crystal	space group	system	functional	remark	result
Sb2Te3	#71	(100) facet, 8.6 Å film	r2SCAN meta-GGA	doubtful: the cells may differ in a second way, such as a distortion that only some of them made, so their differences needn't come from the stated change	mean density of states in a window of roughly ±0.2 eV centred on E_F 0.401 states/eV per atom
CoPt2Ni	#47	(110) facet, 8.6 Å film	DFT (PBEsol)	-	mean density of states in a window of roughly ±0.2 eV centred on E_F 1.214 states/eV per atom; spin polarisation of the electronic states near the Fermi level -55.24 %; largest on-site spin moment 1.954 Bohr magnetons
Li3In	#225	(110) facet, 9.4 Å film	r2SCAN meta-GGA	doubtful	mean density of states in a window of roughly ±0.2 eV centred on E_F 0.409 states/eV per atom
Ag	#225	(001) facet, 16.0 Å film	DFT (PBEsol)	-	mean density of states in a window of roughly ±0.2 eV centred on E_F 0.253 states/eV per atom
NbVN2	P3m1	(11-20) surface, 4.7 Å film	DFT (PBE)	-	mean density of states in a window of roughly ±0.2 eV centred on E_F 0.501 states/eV per atom
Pt	#225	(110) facet, 15.2 Å film	r2SCAN+rVV10	-	mean density of states in a window of roughly ±0.2 eV centred on E_F 1.712 states/eV per atom
Au9HgSn2	C2	(100) surface, 8.7 Å film	DFT (PBE)	-	mean density of states in a window of roughly ±0.2 eV centred on E_F 0.311 states/eV per atom
HfGa2-type TiAl2	-	(001) facet, 18.1 Å film	r2SCAN meta-GGA	-	mean density of states in a window of roughly ±0.2 eV centred on E_F 0.398 states/eV per atom
CdGeI6	P312	-	PBE+D3(BJ)	doubtful	mean density of states in a window of roughly ±0.2 eV centred on E_F 0.469 states/eV per atom
B2 AlPt	-	(110) facet, 10.8 Å film	DFT (PBE)	-	mean density of states in a window of roughly ±0.2 eV centred on E_F 0.355 states/eV per atom
TaAl	#65	(010) facet, 14.8 Å film	DFT (PBEsol)	-	mean density of states in a window of roughly ±0.2 eV centred on E_F 0.522 states/eV per atom
Nb2Se3	#11	-	r2SCAN meta-GGA	-	mean density of states in a window of roughly ±0.2 eV centred on E_F 0.465 states/eV per atom